DFT results

According to optB86b-vdW, HgZnSeTe (R3m) has a theoretical highest occupied to lowest unoccupied eigenvalue gap of 0.000 eV.

According to DFT (PBEsol), Sr2PdLiAs2 (Amm2) has a DOS within ~0.4 eV of EF of 0.542 states/eV per atom.

At the PET-OMat-S (machine-learned potential) level, hexagonal AgInY (P6̄2m) shows a G_Hill of 32.81 GPa, an E_Hill of 84.85 GPa, a stiffness matrix element C11 of 110.7 GPa, a stiffness matrix element C12 of 41.38 GPa, a stiffness matrix element C13 of 57.06 GPa and a stiffness matrix element C33 of 84.05 GPa.

At the hybrid DFT (HSE06) level, trigonal BiBr₆CsSr (P312) (remark: doubtful) shows a hole effective mass mh* harmonically averaged over directions of 9.175 m_0.

According to SevenNet-0 (machine-learned potential), Mg3NiPd2Ga3 (P-62m) has an average volume per atom of 16.3 Å3/atom.

At the DFT (r2SCAN) level, orthorhombic Ca₂CuPd₂ (Fdd2) shows a unit-cell edge length a of 9.700 angstrom, a b-axis lattice constant of 15.38 angstrom, a unit cell dimension c of 5.538 angstrom, a density of 5.732 g/cm³, an average nearest-neighbour interatomic distance of 2.714 angstrom and a closest atom–atom distance of 2.526 angstrom.

At the mBEEF level, phosphorus incorporated on the nitrogen sublattice in pyrite-type GeN₂ (1 out of 16) (remark: doubtful: it includes the strain energy of another functional's geometry) shows a substitution energy of 1.98 eV.

According to rev-vdW-DF2, monoclinic NbO₅V (P2₁/m) (remark: doubtful) has an effective mass of electrons of 1.15 m_0.

At the HSE12s level, the (100) surface of BaFeCoP2 (I-4m2) (3.7 Å film) (remark: doubtful: it includes the strain energy of another functional's geometry) shows a surface energy per unit area of -0.01 J/m^2.

At the PET-OMat-S (machine-learned potential) level, UCuAs2 (P4/nmm) shows a formation energy of -0.48 eV/atom.

At the DFT (r2SCAN) level, the (010) surface of orthorhombic As₂Pd₃ (Ibam) (10.2 Å slab) shows a work function φ of 4.66 eV.

At the r2SCAN+D4 level, rhombohedral LaLuO₂ (R3̄m) shows a DOS within ~0.2 eV of EF of 0.183 states/eV per atom.

According to DFT (r2SCAN), a film, in (100) orientation, of AlIr₄ (parent-cubic {310} orientation, thickness of about 9 Å, with replacement of the outermost iridium by cobalt) has a theoretical bandgap of 0.00 eV.

At the DFT (r2SCAN) level, a neutral Zr vacancy in Zr4IrGa (I422) (24-atom cell) shows a DOS within ~0.4 eV of EF of 1.020 states/eV per atom.

According to DFT (PBEsol), the (112̄0) surface of rhombohedral La₂RhSe (R3̄m) (8.2 Å slab) has a surface energy per unit area of 1.01 J/m^2.

According to rev-vdW-DF2, YIr4Ga6 (I-42m) has a theoretical bandgap of 0.00 eV.

At the optB88-vdW level, a neutral hydrogen interstitial defect in rhombohedral AgF₆Pt (R3̄) (supercell size: 32 atoms, reference: pure elements) (remark: doubtful: it includes the strain energy of another functional's geometry) shows a defect formation enthalpy ΔHf of -1.39 eV.

According to SevenNet-l3i5 (machine-learned potential), Mn4GaGe (Cmcm) has a G_Hill of 24.75 GPa, an E_Hill of 66.53 GPa, a maximum zone-centre vibrational frequency of the computational cell of 307.9 cm-1, a polycrystalline Poisson's ratio ν (Hill average) of 0.344, an aggregate compressional wave velocity VP of 3.744 km/s and an isotropic aggregate VS of 1.826 km/s.

At the DFT (PBEsol) level, monoclinic AsCd₂P₃Si₂ (C2) (remark: doubtful) shows an εs of 14.0.

According to HSE03, the (110) surface of tetragonal Ca₃Se₄Sn (P4/mmm) (5.9 Å slab) (remark: doubtful: it includes the strain energy of another functional's geometry) has a surface energy per unit area of 0.30 J/m^2.

According to DFT (PBEsol), a film, in (101̄0) orientation, of IrRu₂Sc₃ (parent-cubic {211} orientation, thickness of about 8 Å, with replacement of the outermost iridium by platinum) has an average nearest-neighbour interatomic distance of 2.641 angstrom, a thickness d from the bottommost to the topmost atom of 6.444 angstrom and a separation between a replacement atom and the closest atom in the rest of the thin film of 2.585 angstrom.

At the r2SCAN+D4 level, the (11-20) surface of Ba2AuO2Br (R-3m) (6.4 Å film) shows an ionization energy of 3.59 eV.

According to hybrid DFT (HSE06), the (001) surface of monoclinic Hf₂N₃Y₂ (C2/m) (5.5 Å slab) has a theoretical bandgap of 0.00 eV.

According to DFT (LDA), Mo substituting for Cr (9-fold site) in Cr5B2P (Fmmm) (1 in 20) has a DOS within ~0.4 eV of EF of 1.006 states/eV per atom.

At the MS0 level, the (101̄0) surface of hexagonal Al₂In₃Ti₃ (P6̄2m) (12.8 Å slab) (remark: doubtful: it includes the strain energy of another functional's geometry) shows a surface energy per unit area of 1.35 J/m^2.

According to HSE03, the (001) surface of tetragonal HfP₃Y₂ (I4/mmm) (16.3 Å slab) has a work function φ of 2.96 eV.

At the SevenNet-0 (machine-learned potential) level, rhombohedral Al₉CaSr₄ (R3̄m) shows a formation energy of -0.26 eV/atom.

At the DFT (r2SCAN) level, orthorhombic BaPtSn₃ (Fmm2) shows a Debye temperature ΘD from the average sound velocity of 208.0 K.

According to PBEsol+DMFT, MnN (I4/m) has a highest long-lived on-site d-electron moment in the paramagnetic (PM) phase of 0.474 μ_B, a largest instantaneous d-shell magnetic moment of 2.052 μ_B and an effective mass enhancement of 1.608.

According to SevenNet-l3i5 (machine-learned potential), a neutral ruthenium-on-aluminum antisite defect (site 2 of 3) in rhombohedral Al₃CoNi₂Ru₂ (R3m) (supercell size: 32 atoms, reference: pure elements) has a defect formation enthalpy ΔHf of 2.00 eV.

According to DFT (r2SCAN), the (110) surface of tetragonal Au₄HfSc (P4/mmm) (7.5 Å slab) has a surface energy per unit area of 1.30 J/m^2.

At the DFT (PBEsol) level, tetragonal Ca₃In₄Mg (P4/mmm) shows an average volume per atom of 26.0 Å3/atom.